DFT results

We ran GGA-PBEsol on the (100) surface of AsFe2 [P4/nmm] (5.4 Å thick film) and found that its magnetization M is 1.53 Bohr magnetons per atom. We ran GGA-PBE on a (0001) film of Co2Fe (parent-cubic {111} orientation, thickness of about 12 Å, with replacement of the outermost cobalt by iridium) and found that its magnetization M is 1.24 Bohr magnetons per atom. We ran GGA-PBEsol on the (111) surface of VPt3 [Pm-3m] (6.8 Å film) and found that its magnetization M is 0.24 Bohr magnetons per atom. When MnFeAl2F10 [C2/m] is calculated with GGA-PBEsol, the magnetization M is 0.64 Bohr magnetons per atom.